First-principles data

| Compound | System | Theory | Remark | Quadrupole coupling C_Q of ¹⁷O [MHz] |
|---|---|---|---|---|
| low-density amorphous InGaZnO₄ (5.53 g/cm³) | O atom (bonded to 2 In, 1 Ga and 1 Zn; to 2 In and 1 Ga without the defect; 3.43 Å from the defect) at an O vacancy holding one H (charge +1; as H on metal; the missing O was bonded to 3 Ga and 1 Zn; nearest metals Ga at 2.1 Å, Zn at 2.2 Å, Ga at 2.4 Å, Ga at 2.5 Å and Ga at 3.1 Å) | LAK on r2SCAN geometries | such values missed their lab check; a learned potential made the glass; the structure isn't a minimum in HSE06 | 3.09 |